Calculated properties

Within r2SCAN+rVV10, WGeSi₂O₈ (#143) (remark: doubtful: it includes the strain energy of another functional's geometry) is found to have an enthalpy of formation of -2.15 eV atom⁻¹.
Within DFT (PBEsol), Ga₃Se₂S (#71) is found to have an enthalpy of formation of -0.40 eV atom⁻¹.
Within AM05, LaNiGe (P63/mmc) (remark: doubtful: it includes the strain energy of another functional's geometry) is found to have an enthalpy of formation of -0.70 eV atom⁻¹.
kawazulite (Bi₂SeTe₂) was studied in rVV10, where its enthalpy of formation equals -0.30 eV atom⁻¹. In the lab, it shows a formation enthalpy of -112 kJ/mol.
Mn₂Mg₂S₃Te (#160) was studied in HSE06 hybrid DFT, where its enthalpy of formation equals -1.17 eV atom⁻¹.
Within DFT-LDA, InZn₄Y (#65) (remark: doubtful: it includes the strain energy of another functional's geometry) is found to have an enthalpy of formation of -0.29 eV atom⁻¹.
Fe2Ga3 (P-3m1) was studied in MACE-MPA-0 (machine-learned potential), where its enthalpy of formation equals -0.14 eV atom⁻¹.
Co₄Ir₂MoNb (#38) was studied in SevenNet-0 (machine-learned potential), where its enthalpy of formation equals -0.21 eV atom⁻¹.
Within optB88-vdW, Pd₃Se₄ (#12) (remark: doubtful: it includes the strain energy of another functional's geometry) is found to have an enthalpy of formation of -0.23 eV atom⁻¹.
ZnPt₃La₄ (#25) was studied in PET-OMat-S (machine-learned potential), where its enthalpy of formation equals -0.96 eV atom⁻¹.
Np₂KS₆ (#71) was studied in DFT-LDA (remark: doubtful: it includes the strain energy of another functional's geometry), where its enthalpy of formation equals -1.16 eV atom⁻¹.
V7Ni (I4/mmm) was studied in HSE06 hybrid DFT (remark: doubtful: it includes the strain energy of another functional's geometry), where its enthalpy of formation equals -0.05 eV atom⁻¹.
Within PET-OMat-S (machine-learned potential), Ga₅CdFe (#40) is found to have an enthalpy of formation of 0.01 eV atom⁻¹.
AuPd₂Te₆ (#162) was studied in OFR2, where its enthalpy of formation equals -0.27 eV atom⁻¹.
Within AM05, InW₂C (#194) (remark: doubtful: it includes the strain energy of another functional's geometry) is found to have an enthalpy of formation of 0.18 eV atom⁻¹.
Within r2SCAN+SOC, Rh5Pt (P-62m) is found to have an enthalpy of formation of 0.04 eV atom⁻¹.
CSe₂ (#136) (starting from the P41212 structure) was studied in HSE06 hybrid DFT (remark: doubtful: it includes the strain energy of another functional's geometry), where its enthalpy of formation equals 0.72 eV atom⁻¹.
PtBiS (P213) was studied in LAK, where its enthalpy of formation equals -0.33 eV atom⁻¹.
Within r2SCAN meta-GGA, FeLa (#63) is found to have an enthalpy of formation of 0.25 eV atom⁻¹.
Nb5Se2 (I4/mmm) was studied in rev-vdW-DF2, where its enthalpy of formation equals -0.45 eV atom⁻¹.
Within DFT (PBEsol), InAgSe₂ (#84) (remark: doubtful: it relaxed to a cell whose proportions differ from the given one's by over 8%) is found to have an enthalpy of formation of -0.26 eV atom⁻¹. As measured, InAgSe2 (I-42d) has a formation enthalpy of -241.8 kJ/mol, or -0.6265 eV/atom.
Within r2SCAN meta-GGA, ZrCdO₃ (#62) is found to have an enthalpy of formation of -2.75 eV atom⁻¹.
Within LAK, Ta₃Ti₃Si₄ (#38) (remark: doubtful: it includes the strain energy of another functional's geometry) is found to have an enthalpy of formation of -0.72 eV atom⁻¹.
Within r2SCAN+rVV10, Ni₂VTa₃ (#42) is found to have an enthalpy of formation of -0.17 eV atom⁻¹.
TaMn2In (P4/mmm) was studied in HSE06 hybrid DFT (remark: doubtful: it includes the strain energy of another functional's geometry), where its enthalpy of formation equals 0.25 eV atom⁻¹.
Within HSE06 hybrid DFT, Ir₃MoNb₄ (#139) (remark: doubtful: it includes the strain energy of another functional's geometry) is found to have an enthalpy of formation of -0.36 eV atom⁻¹.
Within DFT (PBEsol), Pt₂TeSe₆ (#162) is found to have an enthalpy of formation of -0.24 eV atom⁻¹.
Within rMS-RPBEl, SnSiAs₂ (#122) is found to have an enthalpy of formation of 0.12 eV atom⁻¹.
Within BEEF-vdW, PtFeSc₄ (#123) is found to have an enthalpy of formation of -0.42 eV atom⁻¹.
Ni₆Co₃Cu₅ (#8) was studied in r2SCAN meta-GGA, where its enthalpy of formation equals 0.08 eV atom⁻¹.
Within MACE-MPA-0 (machine-learned potential), AgRu₈ (#139) is found to have an enthalpy of formation of 0.26 eV atom⁻¹.
Within rSCAN, SnHf₃ (#223) is found to have an enthalpy of formation of -0.24 eV atom⁻¹.